DFT results

r2SCAN gives ReAl in #129 a volumetric mass density of 12.58 g/cc, a signed distance to the hull of all other phases (positive above) of -27 meV per atom, an E_coh of 5.86 eV/atom and a total DOS at the Fermi energy of 0.15 per eV per atom.
r2SCAN gives GdCo3Ga2 in #191 a volumetric mass density of 8.76 g/cc, a signed distance to the hull of all other phases (positive above) of 81 meV per atom, an E_coh of 4.27 eV/atom and a total DOS at the Fermi energy of 0.66 per eV per atom.